Relaxed structures from a DFT study of V on W's site at the top of the slip by 1/2[11-1] on (112) in W (Im-3m)

They can include metastable forms and reference structures, such as a clean host or a free molecule. Learned potentials proposed many of the starting structures, and made any amorphous part.

A guest at one site (VW101), relaxed in r2SCAN with the slip held:
102
Lattice="0 -8.9631 0 8.2331 4.4815 0 0.6495 -2.2408 22.1807" pbc="T T T"
W 0.915 -2.241 0.55
W 6.403 -2.241 0.55
W 6.404 2.241 0.55
W 0.915 -6.722 0.55
W 3.659 -6.722 0.55
W 3.659 -2.241 0.55
W 1.83 -4.481 1.845
W 4.574 -4.482 1.844
W 7.318 -4.482 1.844
W 1.83 0 1.845
W 4.574 0 1.845
W 7.318 0 1.845
W 2.745 -6.722 3.14
W 2.745 -2.241 3.14
W 5.488 -2.24 3.14
W 8.233 -2.24 3.139
W 5.488 2.24 3.14
W 8.233 2.24 3.139
W 0.914 -8.963 4.431
W 0.916 -4.481 4.436
W 3.66 -4.481 4.434
W 6.403 -4.482 4.432
W 3.657 0 4.438
W 6.404 0 4.435
W 1.83 -6.721 5.73
W 4.574 -6.722 5.729
W 1.83 -2.242 5.73
W 4.574 -2.241 5.729
W 7.318 -2.239 5.729
W 7.318 2.239 5.729
W 2.747 -4.481 7.013
W 5.493 -4.481 7.01
W 8.238 -4.482 7.007
W 2.737 0 7.02
W 5.484 0 7.009
W 8.235 0 7.014
W 0.92 -6.733 8.312
W 3.652 -6.728 8.314
W 0.92 -2.23 8.312
W 3.652 -2.235 8.314
W 6.405 -2.241 8.306
W 6.405 2.241 8.306
V 1.811 -8.963 9.559
W 1.842 -4.482 9.598
W 4.599 -4.481 9.596
W 7.36 -4.481 9.593
W 4.543 0 9.59
W 7.289 0 9.59
W 1.564 -6.766 11.069
W 4.306 -6.719 11.098
W 1.564 -2.198 11.069
W 4.308 -2.243 11.098
W 7.055 -2.249 11.095
W 7.054 2.249 11.094
W 2.479 -8.964 12.361
W 2.474 -4.481 12.374
W 5.221 -4.481 12.392
W 7.963 -4.482 12.391
W 5.223 0 12.38
W 7.981 0 12.37
W 0.651 -6.724 13.677
W 3.392 -6.724 13.68
W 6.139 -6.725 13.682
W 0.651 -2.239 13.677
W 3.392 -2.239 13.679
W 6.139 -2.238 13.682
W 1.564 -8.963 14.959
W 1.565 -4.481 14.957
W 4.308 -4.482 14.96
W 7.053 -4.482 14.965
W 4.308 0 14.958
W 7.055 0 14.958
W 2.479 -6.722 16.255
W 5.223 -6.723 16.257
W 2.479 -2.241 16.255
W 5.223 -2.24 16.256
W 7.968 -2.24 16.256
W 7.968 2.24 16.256
W 0.65 -4.482 17.55
W 0.65 -8.963 17.55
W 3.394 -8.963 17.551
W 3.393 -4.482 17.55
W 6.138 -4.481 17.552
W 6.139 0 17.55
W 1.564 -6.722 18.846
W 4.309 -6.723 18.846
W 7.053 -6.722 18.846
W 1.564 -2.241 18.846
W 4.309 -2.24 18.846
W 7.053 -2.241 18.846
W 2.479 -8.963 20.14
W 2.479 -4.482 20.14
W 5.223 -4.482 20.14
W 7.968 -4.482 20.141
W 5.224 0 20.14
W 7.968 0 20.14
W 0.65 -6.722 21.436
W 3.394 -6.722 21.435
W 6.138 -6.722 21.435
W 0.65 -2.241 21.435
W 3.394 -2.241 21.435
W 6.138 -2.241 21.436

A guest at one site (VW101), relaxed in r2SCAN with the slip held:
102
Lattice="0 -8.9631 0 8.2331 4.4815 0 0.6495 -2.2408 22.1807" pbc="T T T"
W 0.915 -6.722 0.552
W 3.659 -6.722 0.551
W 0.915 -2.241 0.551
W 3.659 -2.241 0.55
W 6.403 -2.241 0.55
W 6.404 2.241 0.551
W 1.83 -4.482 1.845
W 4.574 -4.482 1.845
W 7.319 -4.482 1.845
W 1.83 0 1.845
W 4.573 0.001 1.845
W 7.319 0 1.845
W 2.742 -6.722 3.144
W 2.745 -2.241 3.139
W 5.49 -2.241 3.139
W 8.232 -2.241 3.138
W 5.489 2.241 3.141
W 8.234 2.241 3.141
W 0.914 -8.963 4.434
W 0.914 -4.481 4.433
W 3.66 -4.481 4.432
W 6.403 -4.482 4.432
W 3.66 -0.001 4.432
W 6.403 0 4.432
W 1.826 -6.722 5.735
W 4.573 -6.722 5.728
W 1.83 -2.241 5.728
W 4.574 -2.241 5.727
W 7.323 -2.241 5.733
W 7.318 2.241 5.732
W 2.74 -4.487 7.005
W 5.489 -4.481 7.007
W 8.237 -4.47 7.011
W 2.74 0.006 7.006
W 5.489 -0.001 7.007
W 8.237 -0.012 7.01
V 0.919 -6.722 8.284
W 3.638 -6.722 8.304
W 0.914 -2.241 8.304
W 3.665 -2.241 8.307
W 6.418 -2.241 8.301
W 6.401 2.241 8.304
W 1.824 -8.947 9.577
W 1.822 -4.499 9.577
W 4.57 -4.483 9.589
W 7.329 -4.465 9.584
W 4.57 0.001 9.589
W 7.328 -0.016 9.584
W 1.56 -6.722 11.07
W 4.303 -6.722 11.093
W 1.57 -2.241 11.089
W 4.314 -2.241 11.1
W 7.051 -2.241 11.1
W 7.055 2.241 11.088
W 2.478 -8.963 12.379
W 2.478 -4.482 12.378
W 5.223 -4.483 12.386
W 7.969 -4.483 12.382
W 5.223 0.001 12.386
W 7.969 0.001 12.382
W 0.65 -6.722 13.68
W 3.391 -6.722 13.679
W 6.139 -6.722 13.68
W 0.651 -2.241 13.679
W 3.394 -2.241 13.683
W 6.139 -2.241 13.686
W 1.564 -8.963 14.961
W 1.564 -4.482 14.961
W 4.309 -4.482 14.962
W 7.054 -4.482 14.963
W 4.308 0.001 14.962
W 7.053 0.001 14.963
W 2.479 -6.722 16.257
W 5.223 -6.722 16.257
W 2.479 -2.241 16.257
W 5.223 -2.241 16.258
W 7.968 -2.241 16.258
W 7.968 2.241 16.257
W 0.65 -8.963 17.552
W 3.394 -8.963 17.552
W 0.65 -4.481 17.552
W 3.394 -4.482 17.552
W 6.138 -4.481 17.553
W 6.138 0 17.553
W 1.564 -6.722 18.847
W 4.309 -6.722 18.847
W 7.053 -6.722 18.847
W 1.564 -2.241 18.847
W 4.309 -2.241 18.847
W 7.053 -2.241 18.847
W 2.479 -8.963 20.141
W 2.479 -4.481 20.141
W 5.223 -4.482 20.141
W 7.968 -4.482 20.142
W 5.223 0 20.142
W 7.968 0 20.141
W 0.649 -6.722 21.436
W 3.394 -6.722 21.436
W 6.139 -6.722 21.436
W 0.65 -2.241 21.436
W 3.394 -2.241 21.436
W 6.138 -2.241 21.436

A guest at one site (VW101), relaxed in r2SCAN with the slip held:
102
Lattice="0 -8.9631 0 8.2331 4.4815 0 0.6495 -2.2408 22.1807" pbc="T T T"
W 0.915 -6.722 0.552
W 3.659 -6.723 0.553
W 0.915 -2.241 0.552
W 3.659 -2.24 0.553
W 6.403 -2.24 0.552
W 6.403 2.24 0.552
W 1.83 -4.481 1.847
W 4.574 -4.482 1.845
W 7.319 -4.482 1.845
W 1.83 0 1.846
W 7.319 0 1.847
W 4.572 0 1.851
W 2.744 -6.723 3.141
W 2.744 -2.24 3.141
W 5.488 -2.241 3.139
W 8.234 -2.241 3.139
W 5.489 2.241 3.14
W 8.234 2.241 3.139
W 0.919 -8.963 4.437
W 0.917 -4.482 4.436
W 3.66 -4.481 4.433
W 6.404 -4.481 4.431
W 3.653 0 4.445
W 6.403 0 4.433
W 1.833 -6.733 5.73
W 4.569 -6.728 5.728
W 1.834 -2.23 5.731
W 4.569 -2.235 5.728
W 7.319 -2.241 5.726
W 7.319 2.241 5.726
W 2.744 -4.482 7.004
W 5.492 -4.481 7.003
W 8.249 -4.482 7.001
V 2.745 0 6.991
W 5.473 0 7.001
W 8.229 0 7.004
W 0.921 -6.729 8.295
W 3.653 -6.738 8.292
W 0.921 -2.234 8.295
W 3.653 -2.225 8.292
W 6.403 -2.24 8.301
W 6.403 2.24 8.301
W 1.844 -8.963 9.564
W 1.827 -4.482 9.587
W 4.578 -4.482 9.581
W 7.326 -4.481 9.586
W 4.556 0 9.576
W 7.313 0 9.586
W 1.564 -6.726 11.091
W 4.309 -6.721 11.092
W 1.565 -2.238 11.091
W 4.31 -2.242 11.093
W 7.052 -2.242 11.096
W 7.052 2.242 11.096
W 2.479 -8.963 12.376
W 2.479 -4.482 12.382
W 5.223 -4.481 12.383
W 7.968 -4.482 12.385
W 5.223 0 12.382
W 7.969 0 12.383
W 0.65 -6.722 13.683
W 3.394 -6.723 13.682
W 6.138 -6.723 13.684
W 0.65 -2.241 13.683
W 3.394 -2.24 13.681
W 6.138 -2.24 13.684
W 1.565 -8.963 14.962
W 1.565 -4.482 14.963
W 4.309 -4.482 14.963
W 7.053 -4.482 14.963
W 4.308 0 14.962
W 7.053 0 14.963
W 2.479 -6.722 16.259
W 5.223 -6.722 16.259
W 2.479 -2.241 16.259
W 5.223 -2.241 16.259
W 7.968 -2.241 16.259
W 7.968 2.241 16.259
W 0.65 -8.963 17.553
W 3.394 -8.963 17.553
W 0.649 -4.482 17.553
W 3.394 -4.482 17.553
W 6.138 -4.482 17.554
W 6.138 0 17.553
W 1.564 -6.722 18.848
W 4.309 -6.722 18.848
W 7.053 -6.722 18.848
W 1.565 -2.241 18.848
W 4.309 -2.241 18.848
W 7.053 -2.241 18.848
W 2.479 -8.963 20.143
W 2.479 -4.481 20.143
W 5.223 -4.482 20.143
W 7.968 -4.482 20.142
W 5.223 0 20.143
W 7.968 0 20.142
W 0.65 -6.722 21.438
W 3.394 -6.722 21.438
W 6.138 -6.722 21.437
W 0.65 -2.241 21.437
W 3.394 -2.241 21.438
W 6.138 -2.241 21.438

A guest at one site (VW101), relaxed in r2SCAN with the slip held:
102
Lattice="0 -8.9631 0 8.2331 4.4815 0 0.6495 -2.2408 22.1807" pbc="T T T"
V 0.915 -6.722 0.547
W 3.643 -6.722 0.548
W 0.915 -2.241 0.548
W 3.664 -2.241 0.547
W 6.42 -2.241 0.547
W 6.399 2.241 0.549
W 1.826 -4.493 1.831
W 4.573 -4.482 1.838
W 7.324 -4.475 1.835
W 1.826 0.011 1.831
W 4.573 0.001 1.838
W 7.324 -0.006 1.835
W 2.739 -6.722 3.124
W 2.742 -2.241 3.126
W 5.49 -2.241 3.128
W 8.239 -2.241 3.115
W 5.489 2.241 3.131
W 8.233 2.241 3.13
W 0.915 -8.962 4.42
W 0.915 -4.482 4.42
W 3.659 -4.482 4.423
W 6.404 -4.481 4.423
W 3.659 0 4.423
W 6.404 0 4.423
W 1.83 -6.722 5.717
W 4.573 -6.722 5.718
W 1.829 -2.241 5.716
W 4.574 -2.241 5.716
W 7.32 -2.241 5.713
W 7.318 2.241 5.718
W 2.744 -4.481 6.998
W 5.489 -4.481 6.998
W 8.233 -4.481 6.997
W 2.744 0 6.998
W 5.489 -0.001 6.998
W 8.233 -0.001 6.997
W 0.914 -6.722 8.297
W 3.659 -6.722 8.299
W 0.915 -2.241 8.298
W 3.659 -2.241 8.298
W 6.404 -2.241 8.298
W 6.404 2.241 8.299
W 1.829 -8.963 9.588
W 1.829 -4.482 9.588
W 4.574 -4.481 9.588
W 7.319 -4.481 9.588
W 4.574 0 9.588
W 7.318 0 9.588
W 1.564 -6.722 11.098
W 4.308 -6.722 11.098
W 1.565 -2.241 11.098
W 4.309 -2.241 11.098
W 7.053 -2.241 11.098
W 7.053 2.241 11.098
W 2.479 -8.963 12.387
W 2.479 -4.481 12.387
W 5.223 -4.481 12.387
W 7.968 -4.482 12.388
W 5.223 0 12.388
W 7.968 0 12.388
W 0.65 -6.722 13.688
W 3.394 -6.722 13.688
W 6.138 -6.722 13.688
W 0.65 -2.241 13.688
W 3.394 -2.241 13.688
W 6.138 -2.241 13.688
W 1.565 -8.963 14.969
W 1.564 -4.482 14.969
W 4.309 -4.482 14.968
W 7.053 -4.482 14.968
W 4.308 0 14.969
W 7.053 0 14.969
W 2.479 -6.723 16.265
W 5.223 -6.723 16.264
W 2.479 -2.24 16.265
W 5.223 -2.24 16.264
W 7.968 -2.241 16.264
W 7.968 2.241 16.264
W 0.649 -8.963 17.559
W 3.392 -8.963 17.563
W 0.65 -4.482 17.56
W 3.394 -4.482 17.558
W 6.139 -4.482 17.558
W 6.139 0 17.56
W 1.564 -6.723 18.855
W 4.308 -6.722 18.853
W 7.054 -6.722 18.852
W 1.564 -2.24 18.855
W 4.308 -2.241 18.853
W 7.054 -2.241 18.852
W 2.48 -4.482 20.146
W 5.224 -4.482 20.144
W 5.222 0 20.147
W 7.97 0 20.15
W 2.473 -8.963 20.16
W 7.973 -4.482 20.152
W 0.654 -6.733 21.444
W 3.389 -6.729 21.441
W 6.139 -6.722 21.437
W 0.654 -2.23 21.444
W 3.389 -2.235 21.441
W 6.139 -2.241 21.437

A guest at one site (VW101), relaxed in r2SCAN with the slip held:
102
Lattice="0 -8.9631 0 8.2331 4.4815 0 0.6495 -2.2408 22.1807" pbc="T T T"
W 0.911 -6.711 0.538
W 3.658 -6.722 0.545
W 0.911 -2.252 0.538
W 3.658 -2.241 0.545
W 6.409 -2.234 0.541
W 6.409 2.235 0.542
W 1.824 -4.482 1.83
W 4.574 -4.482 1.837
W 7.318 -4.482 1.836
W 1.828 0 1.832
W 4.576 0 1.835
W 7.325 0 1.822
W 2.744 -6.722 3.13
W 2.744 -2.241 3.13
W 5.489 -2.241 3.129
W 8.233 -2.24 3.127
W 5.489 2.241 3.129
W 8.233 2.24 3.127
W 0.914 -8.963 4.422
W 0.915 -4.482 4.423
W 3.658 -4.482 4.424
W 6.403 -4.482 4.424
W 3.659 0 4.422
W 6.405 0 4.418
W 1.829 -6.722 5.719
W 4.574 -6.723 5.718
W 1.829 -2.241 5.719
W 4.574 -2.24 5.718
W 7.318 -2.24 5.718
W 7.318 2.24 5.718
W 2.744 -4.482 6.999
W 5.489 -4.482 6.999
W 8.233 -4.482 6.999
W 2.744 0 6.999
W 5.489 0 6.998
W 8.233 0 6.998
W 0.915 -6.722 8.3
W 3.659 -6.722 8.3
W 0.915 -2.241 8.299
W 3.659 -2.241 8.3
W 6.404 -2.241 8.3
W 6.404 2.241 8.3
W 1.83 -8.963 9.589
W 1.829 -4.481 9.589
W 4.574 -4.482 9.589
W 7.318 -4.482 9.589
W 4.574 0 9.589
W 7.318 0 9.589
W 1.564 -6.723 11.099
W 4.308 -6.722 11.1
W 1.564 -2.241 11.099
W 4.309 -2.241 11.099
W 7.053 -2.241 11.099
W 7.053 2.241 11.1
W 2.479 -8.963 12.389
W 2.479 -4.482 12.389
W 5.223 -4.482 12.388
W 7.968 -4.481 12.389
W 5.223 0 12.388
W 7.968 0 12.389
W 0.65 -6.722 13.69
W 3.394 -6.722 13.69
W 6.138 -6.722 13.689
W 0.649 -2.241 13.689
W 3.394 -2.241 13.689
W 6.138 -2.241 13.689
W 1.564 -8.963 14.971
W 1.564 -4.482 14.97
W 4.308 -4.482 14.97
W 7.053 -4.482 14.97
W 4.308 0 14.97
W 7.053 0 14.97
W 2.477 -6.722 16.27
W 5.224 -6.722 16.267
W 2.479 -2.241 16.264
W 5.224 -2.241 16.264
W 7.968 -2.241 16.266
W 7.968 2.241 16.266
W 0.649 -8.962 17.561
W 3.394 -8.963 17.559
W 0.649 -4.482 17.561
W 3.394 -4.482 17.559
W 6.139 -4.481 17.559
W 6.139 0 17.559
W 1.558 -6.722 18.867
W 4.307 -6.722 18.854
W 7.055 -6.722 18.856
W 1.565 -2.241 18.852
W 4.309 -2.241 18.851
W 7.058 -2.241 18.858
W 2.474 -8.957 20.147
W 2.474 -4.488 20.147
W 5.225 -4.481 20.143
W 5.225 -0.001 20.143
W 7.972 -4.47 20.151
W 7.972 -0.011 20.151
V 0.649 -6.722 21.434
W 3.378 -6.722 21.435
W 6.134 -6.722 21.436
W 0.649 -2.241 21.434
W 3.398 -2.241 21.433
W 6.154 -2.241 21.434
